{"formula": "AlAs", "sg": "F-43m, cubic", "case": "As_Al at the As core of the perfect 60° dislocation, Burgers vector 1/2⟨110⟩, line along ⟨110⟩, glide plane (111), core structure: glide set, with a 5/7 ring and a single period, one defect per 16.1 Å of line", "xc": "r2SCAN meta-GGA", "distance between arsenic and its closest atom in the bulk, charge +1 [Å]": 2.55, "Löwdin charge of As in the bulk, charge state +1 [e]": 0.25, "Hirshfeld moment on the As atom in the bulk crystal (q = +1) [μ_B]": 0.07}
{"formula": "Si", "sg": "Fd-3m, cubic", "case": "arsenic interstitial at the extrinsic Frank partial, Burgers vector 1/3⟨111⟩, line along ⟨110⟩, fault plane (111), core structure: 5/7 ring, with every atom fourfold, one defect per 15.4 Å of line", "xc": "r2SCAN meta-GGA", "shortest bond length of As at the dislocation core in the +1 charge state [Å]": 2.37, "q_Löwdin(As) at the dislocation core, defect charge q = +1 [e]": -0.01, "distance r from the core center, most stable site, charge state +1 [Å]": 1.7, "excess Voronoi volume of its most stable site in the clean dislocation core, for charge state +1 [%]": 2.4}